First-principles data

Crystal & Symmetry & Case & Theory & Remark & Result \\
\hline
Al4P2AsSb & R3m & - & r²SCAN & - & harmonic mean of the directional hole effective masses 0.285 m_0 \\
ZrIn3 & I4/mmm & -1.2% biaxial strain in the (001) plane & DFT-LDA & without LO-TO splitting & highest Γ-point phonon frequency 203 cm⁻¹ \\
Sc2SbTe & P-6m2 & - & GGA-PBEsol & - & cell volume per atom 24.9 A^3/atom \\
CuNb2Sb3 & No. 115 & uniaxial strain ε = +0.75% along [001] & rev-vdW-DF2 & - & DOS near EF (about ±0.2 eV) 0.605 states/eV per atom; E_strained − E_unstrained 0.644 meV/atom; axial stress under uniaxial loading (tensile positive) 1.343 GPa \\
Ag5Sn & No. 5 & -1% biaxial strain parallel to (100) & DFT-LDA & - & cell volume per atom 16.8 A^3/atom \\
MgHfGeO5 & No. 36 & - & MACE-MPA-0 (machine-learned potential) & - & bulk modulus B0 127 GPa \\
Rb2FeRuO6 & R3m & - & GGA-PBEsol & - & ΔEf -1.31 eV/atom \\
Sr4Ga6O12Te & I-43m & - & GGA-PBEsol & - & bulk modulus B0 78 GPa \\